Calculated properties

AM05 run on Y3GaN (Pm-3m) finished: D(E) averaged from about 0.4 eV below to about 0.4 eV above EF = 0.372 states/eV per atom
TM run on Nd₂MnReGe₂ (#115), m/n superlattice, m = 1, n = 1 (remark: doubtful: it includes the strain energy of another functional's geometry) finished: enthalpy of formation = -0.5 eV/atom
DFT-PBEsol run on HfBiSb (#129), m/n superlattice, m = 1, n = 1 finished: atomic volume = 25 Å³ per atom
AM05 run on CoPdB₂ (#26), m/n superlattice, m = 1, n = 1 finished: D(E) averaged from about 0.4 eV below to about 0.4 eV above EF = 0.497 states/eV per atom